Relaxed structures from a DFT study of interstitial V at the 30° Shockley partial in Si (Fd-3m)

They can include metastable forms and reference structures, such as a clean host or a free molecule. Learned potentials proposed many of the starting structures, and made any amorphous part.

The defect in the dipole's cell (Si576V, charge -1), relaxed in r2SCAN:
577
Lattice="20.5541 -18.8822 0.9265 19.5229 18.8822 -0.7957 0 0 15.3992" pbc="T T T"
Si 11.985 9.031 -0.308
Si 27.564 9.825 -0.265
Si 16.495 5.891 -0.151
Si 25.378 6.672 -0.178
Si 25.358 9.021 -0.185
Si 14.224 9.815 -0.197
Si 14.249 12.183 -0.164
Si 21.015 2.742 -0.051
Si 16.547 3.534 -0.087
Si 23.224 3.53 -0.077
Si 23.168 5.883 -0.128
Si 18.721 6.669 -0.124
Si 18.701 9.026 -0.137
Si 20.926 9.808 -0.134
Si 20.935 12.164 -0.103
Si 23.155 12.95 -0.13
Si 16.495 12.954 -0.107
Si 23.191 15.306 -0.064
Si 16.558 15.314 -0.039
Si 18.799 16.107 -0.014
Si 12.378 -0.41 0.142
Si 18.914 -0.397 0.08
Si 14.55 0.391 0.069
Si 21.119 0.388 0.057
Si 25.765 -2.756 0.235
Si 12.422 -2.778 0.267
Si 10.286 -6.034 0.436
Si 30.346 -5.833 0.448
Si 10.283 -3.725 0.438
Si 30.358 -3.426 0.408
Si 8.046 -6.725 0.556
Si 5.875 -2.773 0.673
Si 32.6 -2.707 0.844
Si 5.949 -0.392 0.851
Si 3.784 0.41 0.943
Si 39.547 -0.407 1.069
Si 37.357 0.4 1.122
Si 4.061 2.764 1.164
Si 6.329 3.531 1.245
Si 32.827 -0.37 1.288
Si 6.374 5.894 1.32
Si 33.11 3.606 1.434
Si 33.129 5.945 1.48
Si 8.624 6.647 1.517
Si 30.9 2.87 1.647
Si 28.697 6.717 1.607
Si 28.685 9.055 1.631
Si 10.862 9.845 1.585
Si 9.184 -0.623 1.719
Si 10.947 2.695 1.681
Si 13.131 5.88 1.682
Si 26.501 5.896 1.734
Si 15.351 9.034 1.739
Si 24.249 9.801 1.75
Si 24.347 2.741 1.846
Si 13.171 3.518 1.763
Si 26.544 3.543 1.782
Si 19.838 5.882 1.809
Si 15.361 6.671 1.759
Si 22.056 6.665 1.798
Si 22.033 9.018 1.787
Si 17.584 9.812 1.785
Si 24.25 12.15 1.776
Si 17.604 12.172 1.818
Si 19.833 12.955 1.832
Si 28.81 -0.353 1.923
Si 24.479 0.386 1.931
Si 17.676 2.746 1.861
Si 19.894 3.527 1.865
Si 19.885 15.312 1.904
Si 22.11 16.108 1.886
Si 15.596 -0.398 2.042
Si 22.272 -0.4 1.973
Si 11.245 0.369 2.039
Si 17.801 0.393 2.002
Si 17.961 -16.113 2.097
Si 20.186 -15.319 2.08
Si 20.183 -3.533 2.111
Si 15.726 -2.752 2.129
Si 22.402 -2.752 2.113
Si 20.236 -12.962 2.152
Si 15.818 -12.157 2.205
Si 22.466 -12.18 2.168
Si 15.82 -9.808 2.23
Si 22.483 -9.821 2.196
Si 24.719 -9.053 2.246
Si 18.037 -9.024 2.193
Si 18.016 -6.671 2.18
Si 24.676 -6.691 2.229
Si 13.569 -5.904 2.244
Si 20.233 -5.888 2.169
Si 13.527 -3.551 2.194
Si 26.897 -3.54 2.185
Si 11.385 -9.064 2.349
Si 26.882 -5.916 2.282
Si 9.168 -2.883 2.329
Si 29.167 -2.647 2.305
Si 30.888 0.608 2.26
Si 29.198 -9.859 2.395
Si 11.373 -6.726 2.372
V 29.197 -5.058 2.351
Si 31.461 -6.667 2.459
Si 6.939 -5.956 2.501
Si 6.959 -3.617 2.548
Si 33.688 -5.891 2.677
Si 33.758 -3.534 2.735
Si 7.254 0.366 2.699
Si 36.018 -2.771 2.821
Si 2.713 -0.406 2.861
Si 0.522 0.399 2.914
Si 36.287 -0.415 3.041
Si 34.124 0.389 3.137
Si 7.475 2.707 3.153
Si 34.198 2.769 3.311
Si 32.024 6.717 3.424
Si 9.746 3.435 3.538
Si 29.79 3.714 3.541
Si 9.749 5.825 3.477
Si 29.785 6.023 3.543
Si 11.985 9.03 3.53
Si 11.984 6.651 3.581
Si 27.579 9.81 3.584
Si 14.314 2.737 3.729
Si 27.651 2.767 3.708
Si 16.489 5.886 3.699
Si 23.178 5.882 3.719
Si 18.716 6.667 3.726
Si 25.389 6.675 3.668
Si 18.701 9.025 3.711
Si 25.364 9.025 3.663
Si 14.222 9.82 3.65
Si 20.926 9.809 3.715
Si 14.25 12.191 3.678
Si 20.942 12.166 3.745
Si 16.493 12.957 3.747
Si 23.164 12.952 3.718
Si 27.692 0.398 3.843
Si 21.023 2.742 3.797
Si 16.54 3.528 3.766
Si 23.232 3.527 3.769
Si 16.55 15.316 3.823
Si 23.213 15.31 3.782
Si 18.788 16.107 3.844
Si 18.955 -0.394 3.918
Si 25.523 -0.408 3.903
Si 21.16 0.389 3.895
Si 21.272 -16.115 3.997
Si 16.881 -15.31 4.046
Si 23.513 -15.322 4.022
Si 19.058 -2.748 4.025
Si 12.225 -0.428 4.049
Si 14.438 0.387 3.95
Si 16.916 -12.955 4.112
Si 23.573 -12.964 4.096
Si 19.135 -12.169 4.086
Si 19.146 -9.813 4.115
Si 21.37 -9.031 4.119
Si 21.347 -6.674 4.106
Si 16.902 -5.891 4.106
Si 23.572 -5.891 4.144
Si 16.85 -3.538 4.053
Si 23.537 -3.536 4.06
Si 12.415 -2.773 4.125
Si 25.767 -2.756 4.087
Si 25.814 -12.192 4.163
Si 12.506 -9.834 4.245
Si 25.845 -9.827 4.184
Si 14.711 -9.028 4.165
Si 14.692 -6.679 4.157
Si 28.086 -6.683 4.243
Si 28.084 -9.047 4.285
Si 10.242 -5.914 4.293
Si 10.224 -3.553 4.301
Si 30.372 -3.41 4.268
Si 8.043 -6.725 4.408
Si 30.346 -5.852 4.381
Si 5.916 -2.791 4.515
Si 6.129 -0.429 4.638
Si 32.648 -2.747 4.656
Si 3.921 0.392 4.747
Si 30.929 0.602 4.713
Si 32.98 -0.409 5.028
Si 39.489 -0.406 4.96
Si 37.296 0.398 5.025
Si 4.081 2.756 5.003
Si 6.344 3.519 5.079
Si 6.383 5.886 5.162
Si 33.129 3.614 5.255
Si 33.136 5.951 5.325
Si 30.931 2.857 5.371
Si 8.628 6.647 5.364
Si 10.864 9.841 5.425
Si 10.919 2.681 5.546
Si 13.121 5.87 5.534
Si 28.693 6.721 5.505
Si 28.685 9.058 5.505
Si 13.155 3.502 5.618
Si 26.538 3.546 5.633
Si 26.495 5.899 5.59
Si 15.355 6.664 5.608
Si 22.057 6.664 5.643
Si 15.348 9.029 5.584
Si 22.033 9.017 5.635
Si 17.583 9.807 5.633
Si 24.248 9.799 5.599
Si 24.247 12.147 5.631
Si 28.984 -0.365 5.692
Si 17.68 2.747 5.707
Si 24.342 2.742 5.703
Si 19.897 3.529 5.711
Si 19.84 5.883 5.655
Si 17.608 12.167 5.664
Si 19.838 12.953 5.68
Si 19.894 15.311 5.748
Si 22.121 16.108 5.727
Si 15.63 -0.4 5.847
Si 17.826 0.394 5.823
Si 24.443 0.387 5.824
Si 20.18 -15.316 5.937
Si 22.246 -0.401 5.852
Si 17.952 -16.114 5.956
Si 20.234 -12.958 6.005
Si 22.464 -12.171 6.021
Si 22.489 -9.811 6.047
Si 18.037 -9.024 6.045
Si 18.011 -6.671 6.035
Si 20.227 -5.889 6.023
Si 13.533 -3.555 6.042
Si 20.178 -3.535 5.963
Si 15.731 -2.754 5.97
Si 22.395 -2.754 5.965
Si 11.089 0.35 5.99
Si 15.823 -12.153 6.051
Si 15.821 -9.805 6.08
Si 24.724 -9.032 6.094
Si 24.724 -6.668 6.071
Si 13.574 -5.907 6.086
Si 26.959 -5.872 6.133
Si 26.926 -3.51 6.051
Si 29.161 -2.697 6.122
Si 29.192 -9.853 6.243
Si 11.385 -9.067 6.174
Si 11.377 -6.73 6.173
Si 31.442 -6.654 6.338
Si 9.142 -2.872 6.307
Si 6.933 -5.958 6.356
Si 6.942 -3.621 6.426
Si 33.693 -5.893 6.525
Si 33.739 -3.528 6.607
Si 35.998 -2.764 6.683
Si 2.775 -0.404 6.659
Si 0.582 0.4 6.724
Si 7.089 0.394 6.653
Si 36.149 -0.399 6.936
Si 9.14 -0.62 6.963
Si 33.939 0.421 7.042
Si 7.447 2.724 7.024
Si 34.156 2.783 7.166
Si 9.742 5.831 7.331
Si 32.026 6.718 7.272
Si 9.731 3.443 7.394
Si 29.848 3.543 7.375
Si 29.828 5.904 7.385
Si 11.979 6.653 7.429
Si 11.985 9.035 7.381
Si 27.564 9.825 7.434
Si 16.494 5.891 7.548
Si 25.378 6.673 7.52
Si 25.358 9.021 7.513
Si 14.227 9.812 7.499
Si 14.253 12.178 7.527
Si 27.844 0.422 7.627
Si 14.328 2.736 7.574
Si 21.015 2.742 7.649
Si 27.655 2.767 7.551
Si 16.547 3.534 7.613
Si 23.224 3.53 7.62
Si 23.168 5.883 7.57
Si 18.72 6.669 7.575
Si 18.701 9.026 7.562
Si 20.926 9.808 7.565
Si 20.936 12.164 7.598
Si 16.496 12.955 7.589
Si 23.156 12.95 7.57
Si 23.192 15.306 7.637
Si 25.633 -0.396 7.724
Si 16.559 15.314 7.664
Si 18.801 16.107 7.688
Si 21.287 -16.114 7.841
Si 12.379 -0.411 7.842
Si 18.913 -0.397 7.779
Si 14.55 0.389 7.769
Si 21.117 0.388 7.757
Si 16.858 -15.316 7.9
Si 23.527 -15.322 7.863
Si 23.58 -12.962 7.94
Si 19.129 -12.172 7.938
Si 16.84 -3.536 7.905
Si 23.535 -3.534 7.907
Si 19.049 -2.75 7.876
Si 25.763 -2.746 7.939
Si 16.906 -12.958 7.964
Si 25.822 -12.192 8.006
Si 19.145 -9.814 7.965
Si 25.844 -9.822 8.031
Si 14.705 -9.032 8.016
Si 21.37 -9.03 7.969
Si 14.679 -6.682 8.009
Si 21.356 -6.672 7.951
Si 16.89 -5.89 7.958
Si 23.584 -5.892 7.977
Si 12.422 -2.778 7.967
Si 12.491 -9.818 8.095
Si 28.081 -9.036 8.143
Si 28.08 -6.654 8.096
Si 10.286 -6.034 8.136
Si 10.283 -3.725 8.137
Si 30.324 -3.436 8.143
Si 30.31 -5.824 8.214
Si 8.046 -6.726 8.256
Si 5.876 -2.773 8.373
Si 32.597 -2.715 8.528
Si 5.95 -0.392 8.551
Si 3.786 0.41 8.643
Si 39.547 -0.406 8.769
Si 37.356 0.399 8.822
Si 4.062 2.765 8.864
Si 6.331 3.532 8.944
Si 32.817 -0.374 8.982
Si 6.374 5.897 9.02
Si 33.111 3.609 9.132
Si 33.13 5.948 9.179
Si 8.623 6.652 9.217
Si 30.902 2.874 9.349
Si 28.697 6.718 9.306
Si 28.685 9.056 9.33
Si 10.869 9.845 9.281
Si 9.185 -0.623 9.418
Si 10.947 2.694 9.38
Si 13.131 5.881 9.38
Si 26.499 5.9 9.433
Si 15.35 9.034 9.439
Si 24.249 9.801 9.448
Si 24.345 2.746 9.545
Si 13.171 3.518 9.461
Si 26.543 3.548 9.48
Si 19.837 5.883 9.508
Si 15.362 6.671 9.459
Si 22.055 6.666 9.496
Si 22.033 9.018 9.486
Si 17.583 9.812 9.484
Si 24.251 12.15 9.476
Si 17.601 12.171 9.517
Si 19.832 12.954 9.532
Si 28.821 -0.373 9.638
Si 24.475 0.392 9.63
Si 17.676 2.745 9.56
Si 19.893 3.529 9.564
Si 19.886 15.311 9.604
Si 22.112 16.107 9.586
Si 15.596 -0.4 9.742
Si 22.27 -0.399 9.672
Si 11.245 0.368 9.739
Si 17.801 0.392 9.702
Si 17.961 -16.114 9.796
Si 20.187 -15.318 9.779
Si 20.178 -3.534 9.809
Si 15.725 -2.753 9.828
Si 22.395 -2.752 9.812
Si 20.238 -12.96 9.851
Si 15.819 -12.156 9.904
Si 22.468 -12.176 9.868
Si 15.82 -9.807 9.93
Si 22.485 -9.817 9.896
Si 18.036 -9.024 9.892
Si 24.717 -9.037 9.944
Si 18.013 -6.672 9.878
Si 24.704 -6.674 9.922
Si 13.569 -5.905 9.944
Si 20.23 -5.888 9.866
Si 13.527 -3.552 9.893
Si 26.899 -3.523 9.909
Si 11.385 -9.063 10.048
Si 26.934 -5.886 9.997
Si 9.169 -2.883 10.029
Si 29.122 -2.697 10.001
Si 30.884 0.615 9.961
Si 29.194 -9.846 10.101
Si 11.373 -6.725 10.072
Si 31.442 -6.654 10.168
Si 6.94 -5.956 10.201
Si 6.96 -3.617 10.248
Si 33.692 -5.9 10.368
Si 33.737 -3.535 10.441
Si 7.255 0.366 10.399
Si 36.008 -2.772 10.521
Si 2.713 -0.405 10.561
Si 0.523 0.4 10.614
Si 36.284 -0.416 10.74
Si 34.119 0.385 10.832
Si 7.475 2.707 10.852
Si 34.195 2.766 11.008
Si 32.024 6.718 11.123
Si 9.746 3.436 11.236
Si 29.787 3.717 11.24
Si 9.748 5.828 11.177
Si 29.784 6.026 11.242
Si 11.986 9.03 11.234
Si 11.984 6.65 11.278
Si 27.579 9.811 11.284
Si 14.315 2.737 11.428
Si 27.645 2.775 11.407
Si 16.489 5.886 11.4
Si 23.177 5.884 11.418
Si 18.716 6.668 11.426
Si 25.387 6.678 11.366
Si 18.7 9.025 11.412
Si 25.364 9.027 11.362
Si 14.223 9.819 11.354
Si 20.925 9.808 11.415
Si 14.243 12.19 11.384
Si 20.941 12.166 11.445
Si 16.488 12.957 11.445
Si 23.164 12.952 11.417
Si 27.687 0.41 11.533
Si 21.023 2.744 11.496
Si 16.54 3.528 11.465
Si 23.231 3.531 11.468
Si 16.543 15.317 11.522
Si 23.214 15.309 11.481
Si 18.784 16.107 11.542
Si 18.955 -0.395 11.617
Si 25.517 -0.396 11.603
Si 14.438 0.387 11.649
Si 21.159 0.391 11.595
Si 21.273 -16.114 11.697
Si 16.879 -15.313 11.745
Si 23.515 -15.32 11.722
Si 19.056 -2.749 11.725
Si 12.226 -0.429 11.748
Si 16.914 -12.956 11.811
Si 23.574 -12.96 11.796
Si 19.134 -12.17 11.785
Si 19.144 -9.814 11.814
Si 21.368 -9.031 11.818
Si 21.345 -6.674 11.8
Si 16.902 -5.89 11.805
Si 23.568 -5.896 11.829
Si 16.848 -3.538 11.752
Si 23.521 -3.539 11.76
Si 12.416 -2.774 11.824
Si 25.74 -2.743 11.794
Si 25.816 -12.185 11.862
Si 12.506 -9.833 11.944
Si 25.841 -9.817 11.883
Si 14.711 -9.028 11.864
Si 14.692 -6.679 11.856
Si 28.079 -9.033 12.001
Si 28.078 -6.654 11.954
Si 10.243 -5.914 11.994
Si 30.313 -5.829 12.049
Si 10.225 -3.553 12.001
Si 30.334 -3.442 11.994
Si 8.044 -6.725 12.108
Si 5.917 -2.791 12.215
Si 6.129 -0.429 12.338
Si 32.621 -2.731 12.365
Si 3.921 0.392 12.446
Si 30.927 0.61 12.417
Si 32.98 -0.401 12.73
Si 39.488 -0.406 12.658
Si 37.295 0.398 12.724
Si 4.08 2.756 12.703
Si 6.343 3.52 12.778
Si 6.382 5.888 12.861
Si 33.128 3.614 12.954
Si 33.136 5.951 13.024
Si 30.928 2.863 13.07
Si 8.626 6.65 13.065
Si 10.867 9.83 13.137
Si 10.92 2.681 13.245
Si 13.122 5.871 13.235
Si 28.692 6.723 13.205
Si 28.685 9.059 13.204
Si 13.156 3.503 13.316
Si 26.534 3.554 13.33
Si 26.493 5.904 13.289
Si 15.355 6.664 13.309
Si 22.057 6.665 13.343
Si 15.347 9.029 13.289
Si 22.033 9.017 13.335
Si 17.583 9.807 13.334
Si 24.249 9.799 13.298
Si 24.246 12.147 13.33
Si 28.973 -0.359 13.38
Si 17.681 2.747 13.407
Si 24.339 2.747 13.402
Si 19.897 3.529 13.411
Si 19.84 5.884 13.355
Si 17.604 12.167 13.364
Si 19.835 12.953 13.378
Si 19.892 15.311 13.445
Si 22.12 16.108 13.425
Si 15.631 -0.4 13.547
Si 22.245 -0.4 13.55
Si 17.826 0.394 13.523
Si 24.441 0.393 13.526
Si 20.179 -15.317 13.636
Si 17.951 -16.114 13.656
Si 20.234 -12.959 13.704
Si 22.464 -12.171 13.721
Si 22.488 -9.811 13.747
Si 18.037 -9.024 13.744
Si 18.012 -6.671 13.734
Si 20.229 -5.889 13.721
Si 13.534 -3.555 13.742
Si 20.175 -3.535 13.662
Si 26.91 -3.507 13.742
Si 15.732 -2.753 13.67
Si 22.39 -2.752 13.667
Si 11.089 0.349 13.688
Si 15.823 -12.153 13.75
Si 15.821 -9.805 13.78
Si 24.721 -9.029 13.797
Si 24.71 -6.665 13.764
Si 13.575 -5.907 13.786
Si 26.937 -5.867 13.847
Si 29.138 -2.686 13.84
Si 11.385 -9.067 13.874
Si 11.378 -6.73 13.873
Si 29.19 -9.848 13.956
Si 31.454 -6.67 13.993
Si 9.142 -2.872 14.007
Si 6.933 -5.959 14.055
Si 6.942 -3.621 14.126
Si 33.69 -5.886 14.237
Si 33.723 -3.517 14.314
Si 35.99 -2.762 14.381
Si 2.775 -0.405 14.358
Si 0.581 0.399 14.423
Si 7.089 0.395 14.352
Si 36.149 -0.398 14.636
Si 9.14 -0.62 14.662
Si 33.942 0.424 14.744
Si 7.446 2.725 14.722
Si 34.156 2.785 14.865
Si 9.742 5.83 15.03
Si 32.026 6.717 14.972
Si 9.73 3.443 15.092
Si 29.846 3.545 15.074
Si 29.827 5.906 15.084
Si 11.98 6.651 15.132
Si 27.652 2.773 15.246
Si 27.833 0.429 15.311
Si 14.328 2.738 15.274
Si 25.629 -0.403 15.419
Si 21.286 -16.115 15.54
Si 16.858 -15.315 15.599
Si 23.525 -15.323 15.563
Si 23.579 -12.964 15.64
Si 19.129 -12.172 15.637
Si 16.842 -3.536 15.605
Si 23.536 -3.532 15.605
Si 19.05 -2.75 15.578
Si 16.907 -12.958 15.663
Si 25.82 -12.192 15.706
Si 19.145 -9.814 15.664
Si 25.847 -9.824 15.73
Si 14.705 -9.032 15.716
Si 21.369 -9.031 15.668
Si 14.681 -6.682 15.71
Si 21.354 -6.673 15.651
Si 16.892 -5.89 15.658
Si 23.58 -5.888 15.673
Si 12.491 -9.819 15.795
Si 28.064 -6.661 15.781
Si 28.079 -9.032 15.858
